We ran r2SCAN+rVV10 on tetragonal ZrTi₂Nb₄In (space group P4mm, no. 99) and found that its net magnetic moment μ is 0.00 μ_B/atom.